When the neutral point defect Cu_{i} in Lu2Y2La2O9 [P3m1] (45-atom cell, from the pure elements) is calculated with DFT (PBEsol) (remark: doubtful: it includes the strain energy of another functional's geometry), the energy of formation is 3.80 eV. We ran DFT-LDA on the neutral point defect V_{Sb} in CuSrSb [P6_3/mmc] (24-atom cell, from the pure elements) (remark: doubtful: it includes the strain energy of another functional's geometry) and found that its energy of formation is 4.15 eV.